Computed values

Formula, System, Functional, Remark, ΔE relative to on-surface F [eV]
interstitial F beneath the Si-terminated C49-TiSi₂(021) surface, "axes a < c < b, the most weakly bound atom of an adsorbed layer of 4.9 F atoms/nm² (4 per cell), with the others left on the surface, most stable site 2.37 to 4.73 Å deep", r²SCAN+rVV10 on rescaled rev-vdW-DF2 geometries, the same calculation in rev-vdW-DF2 missed its lab check on pure metals; the real surface would probably be partly covered by its own adatoms, 4.19
F occupying an interstitial site under the (110) surface of CsCl-structure RuSi with mixed Ru/Si termination, "weakest-bound F at 9.6 atoms/nm² (7/cell), most stable site at 2.15–4.3 Å depth, others still adsorbed", r²SCAN+rVV10 on rescaled rev-vdW-DF2 geometries, "the same calculation in rev-vdW-DF2 missed its lab check on pure metals; reference state: metastable, as a structure with another adatom moved lies lower", 3.91